[HSEsol] HfPtSe6Sn (space group R3): computed Eg = 1.29 eV